Computed values

r2SCAN and HSE06 predicts that YCrS3 (space group Pnma, no. 62) has a highest polar longitudinal frequency of 380 cm-1.
r2SCAN and r2SCAN+rVV10 gives Bi2InS4Cl (space group C2/m, no. 12) a highest polar longitudinal frequency of 295 cm-1.
r2SCAN and HSE06 predicts that Cu3(OH)2F4 (space group P21/c, no. 14) has a highest polar longitudinal frequency of 3397 cm-1.
r2SCAN gives Sm3SbO3 (space group C2/m, no. 12) a highest polar longitudinal frequency of 564 cm-1.
r2SCAN predicts that Ca2Ag3AsO6 (space group C2/m, no. 12) has a highest polar longitudinal frequency of 682 cm-1.
r2SCAN predicts that α-iron tetraphosphide (space group P21/c, no. 14) has a highest polar longitudinal frequency of 521 cm-1.
r2SCAN+U and HSE06 gives Sr3ScCrO6 (space group R-3c) a highest polar longitudinal frequency of 640 cm-1.
r2SCAN and PBEsol+U predicts that La6MnGe2S14 (space group P3, no. 143) has a highest polar longitudinal frequency of 435 cm-1.